With PBEsol on HSE06 geometries, we obtain for Pt substituting for Zr (Pt_{Zr}) in monoclinic zirconia (P21/c) (charge +1, spin 1/2, about C1 symmetry, nucleus: Pt with 6 O at 1.93 to 2.10 Å, part of the defect, 1.93 Å from the atom with the most spin) a site spin magnetisation (Voronoi-cell integration) of 0.332 electrons. Calculations on Ni substituting for Al (Ni_{Al}) in aluminum nitride (AlN) (charge +1, spin 1, about C3v symmetry, nucleus: Ni with 4 N at 1.89 to 1.93 Å, part of the defect and with the most spin) with DD-PBE0 on HSE06 geometries (remark: may be spin-contaminated) yield a site spin magnetisation (Voronoi-cell integration) of 1.617 electrons. With PBEsol on HSE06 geometries, we obtain for the F–P complex (F_{i}–P_{Si}) in 4H-silicon carbide (P63mc) (4H polytype, charge +1, spin 1/2, on the quasi-cubic site of Si, about C1 symmetry, nucleus: Si with 4 C at 1.83 to 1.88 Å, 1.83 Å from the atom with the most spin) (remark: this charge is never the stable one) a site spin magnetisation (Voronoi-cell integration) of 0.019 electrons. Calculations on the H–Y complex (H_{i}–Y_{Hf}) in ferroelectric orthorhombic hafnium oxide (charge +1, spin 1/2, about C1 symmetry, nucleus: Hf with 7 O at 2.03 to 2.31 Å, 4.53 Å from the atom with the most spin) with DD-PBE0 on HSE06 geometries (remark: the electron may be partly the host's own) yield a site spin magnetisation (Voronoi-cell integration) of 0.002 electrons. Calculations on the H–F complex (H_{i}–F_{O}) in zircon-type hafnium silicate (charge -1, spin 1/2, about C1 symmetry, nucleus: O with 1 Si at 1.61 Å and 2 Hf at 2.20 Å, 2.2 Å from the atom with the most spin) with r²SCAN on HSE06 geometries (remark: this charge is never the stable one) yield a site spin magnetisation (Voronoi-cell integration) of 0.036 electrons. With PBEsol on HSE06 geometries, we obtain for the Ta–Si complex (Ta_{Hf}–Si_{Hf}) in ordered Hf0.5Zr0.5O2 (Pc) (polar orthorhombic phase, Hf and Zr in alternate (001) planes, charge 0, spin 1/2, about C1 symmetry, nucleus: Hf with 7 O at 2.03 to 2.29 Å, 3.74 Å from the atom with the most spin) (remark: this charge is never the stable one) a site spin magnetisation (Voronoi-cell integration) of 0.010 electrons. Calculations on Mo on C's site in C (Fd-3m) (charge 0, spin 1, about Td symmetry, nucleus: C with 3 C at 1.50 Å and 1 Mo at 1.86 Å, 1.86 Å from the atom with the most spin, mean of 4 alike) with r²SCAN on HSE06 geometries yield a site spin magnetisation (Voronoi-cell integration) of 0.034 electrons. With r²SCAN on HSE06 geometries, we obtain for Mo substituting for Ti (Mo_{Ti}) in rutile (titanium dioxide) (charge 0, spin 1, about C2h symmetry, nucleus: Ti with 6 O at 1.93 to 2.00 Å, 3.59 Å from the atom with the most spin, mean of 2 alike) a site spin magnetisation (Voronoi-cell integration) of 0.024 electrons. With r²SCAN on HSE06 geometries, we obtain for Co substituting for Si (Co_{Si}) in sinoite (disilicon dinitride oxide) (charge -1, spin 2, about C1 symmetry, nucleus: Si with 1 O at 1.63 Å and 3 N at 1.68 to 1.73 Å, 3.01 Å from the atom with the most spin) a site spin magnetisation (Voronoi-cell integration) of 0.010 electrons. Calculations on the vacancy–Te complex (Vac_{Ga}–Te_{P}) in gallium phosphide (GaP) (charge -1, spin 1/2, about Cs symmetry, nucleus: P with 3 Ga at 2.31 to 2.33 Å, 3.73 Å from the atom with the most spin, mean of 2 alike) with DD-PBE0 on HSE06 geometries yield a site spin magnetisation (Voronoi-cell integration) of 0.041 electrons. With r²SCAN on HSE06 geometries, we obtain for the Bi–vacancy pair (E center) (Vac_{Si}–Bi_{Si}) in silicon (Si) (charge -1, spin 1, about C3v symmetry, nucleus: Si with 4 Si at 2.36 to 2.37 Å, 3.92 Å from the atom with the most spin, mean of 6 alike) a site spin magnetisation (Voronoi-cell integration) of 0.029 electrons. With r²SCAN on HSE06 geometries, we obtain for the N–N complex (N_{O}–N_{O}) in cubic yttrium oxide (Ia-3) (charge +1, spin 1/2, about C2 symmetry, nucleus: Y with 5 O at 2.23 to 2.30 Å and 1 N at 2.46 Å, 2.46 Å from the atom with the most spin, mean of 4 alike) a site spin magnetisation (Voronoi-cell integration) of 0.023 electrons.